Simulation summary

Q: What does ωB97X-D3(BJ) give for the gas-phase abstraction Ru(C6H6)(chd) + Br → Ru(cyclo[CH2CHCHCHCHCH])(C6H6) + HBr (chd: 1,3-cyclohexadiene)?
A: The Hirshfeld charge on the Ru in the first product is 0.29 e, the Br-H distance (new bond in the second product) is 1.42 Å, the Br-H Mayer bond order (new bond in the second product) is 0.99 and the Hirshfeld charge on the Br in the second product is -0.10 e.